First-principles data

Crystal	Space group	System	Theory	Bader charge of the I atom in charge state +2 [e]	Bader charge of the I atom in charge state 0 [e]
AlSb	F-43m	I on Sb's site	r²SCAN+rVV10	-0.79	-0.80